Formula & Symmetry & Functional & Absolute value of the nuclear quadrupole coupling constant of indium [MHz] & Highest zero-field quadrupole resonance frequency of the In nuclei [MHz] \\
\hline
LaInO3 & P63/mmc & DFT (r2SCAN) & 313 & 52.1 \\